Simulation summary

- Au8S in F-43m, no. 216, at 4 GPa: DFT (LDA) density of states within about 0.2 eV of the Fermi level 0.140 states/eV per atom